crystal & system & method & remark & result \\
\hline
adsorbed Rh(C$_2$H$_4$)$_2$(acac) on rhodium (111) carrying 15.9 Zn adatoms/nm² & 1.57 nm² cell, acac: acetylacetonate & rev-vdW-DF2 & this method missed its lab check on clean surfaces & chemisorption or physisorption energy (negative if bound) -0.80 eV \\
In-Ga-Zn oxide (amorphous, 1:4:1 metal atomic ratio) & O atom (bonded to 1 In and 2 Ga; 2.84 Å from the defect) at an O vacancy (charge 0; the missing O was bonded to 3 Ga; nearest metals Ga at 1.2 Å, Ga at 1.7 Å, Ga at 3.0 Å, Zn at 3.1 Å and Ga at 3.5 Å) & r2SCAN meta-GGA & such values missed their lab check; a learned potential made the glass & ¹⁷O quadrupolar coupling constant C_Q 4.81 MHz; η (EFG) 0.17 \\